- CS<sub>2</sub> in #136: r2SCAN+rVV10 mean atomic volume 26 Å^3/atom
- Ti3AlC2 in P63/mmc, -3% biaxial strain in the (11-20) plane: PET-MAD-S 1.6 (machine-learned potential) mean atomic volume 12 Å^3/atom
- Mg<sub>2</sub>ZnAl in #99: r²SCAN mean atomic volume 18 Å^3/atom
- SnMoS<sub>4</sub> in #8: r2SCAN+rVV10 mean atomic volume 21 Å^3/atom
- Ti<sub>5</sub>Ga<sub>2</sub>N<sub>3</sub> in #166, pressurized to 2 GPa: PBEsol mean atomic volume 12 Å^3/atom
- TaW<sub>4</sub>MoAs<sub>6</sub> in #156: PET-MAD-S 1.6 (machine-learned potential) mean atomic volume 18 Å^3/atom
- TaAl<sub>2</sub> in #181: HSE06 mean atomic volume 17 Å^3/atom
- BaNi<sub>2</sub>Si in #59: r²SCAN mean atomic volume 20 Å^3/atom